DFT results

At the r2SCAN meta-GGA level, TiMo2Si2C5 (space group R3m, rhombohedral) (-1% biaxial strain in the (0001) plane) shows a density of states within about 0.2 eV of the Fermi level of 0.415 states/eV per atom, an energy relative to the unstrained cell of 3.024 meV/atom and a mean in-plane stress, positive in tension of -4.024 GPa.
According to rVV10, tungsten thiotetrachloride (WSCl4) (space group P-1, triclinic) (at 2 GPa) has a lowest optical phonon at the zone centre (negative if imaginary) of 55.98 cm⁻¹.
At the DFT-LDA level, ordered Mg0.25Hg0.25Zn0.5Te (space group P3m1, trigonal) shows a volume of 30 Å³/atom.
At the SCAN0 level, Al4PAs3 (space group Amm2) shows a calculated smallest direct gap of 2.958 eV.
According to MS2, H3OI (space group R3m, rhombohedral) (remark: doubtful: it includes the strain energy of another functional's geometry) has a formation energy of -0.6 eV/atom.
According to DFT-LDA, rocksalt gallium telluride (-3% uniaxial strain along [111]) has a calculated band gap of 0.0 eV. When unstrained GaTe (C2/m) is measured, the band gap is 1.69 eV (298 K).
According to r2SCAN meta-GGA, ordered Mg1.5Zn0.5SiS4 (space group R-3m, rhombohedral) has a hole mass (harmonic mean over directions) of 0.723 m_e, a highest zone-centre vibration of the computed cell of 473.5 cm⁻¹ and an energy of mixing from Mg2SiS4 and Zn2SiS4 in the Fd-3m structure of 2.708 meV/atom.
According to HSE06 hybrid DFT, GeSi2 (space group P-3m1, trigonal) (+1.5% biaxial strain in the (0001) plane) has a calculated smallest direct gap of 1.550 eV.
According to HSE06 hybrid DFT, RbAgInF6 (space group C2) has a volume of 20 Å³/atom.
According to HSE06 hybrid DFT, ZrNbVN3 (space group P-3m1) has a calculated band gap of 0.0 eV.
At the HSE06 hybrid DFT level, HfIrGe (space group P-6m2, hexagonal) shows a volume of 16 Å³/atom.
At the DFT (PBEsol) level, Ca2AuZn3 (space group R-3m) shows a volume of 19 Å³/atom.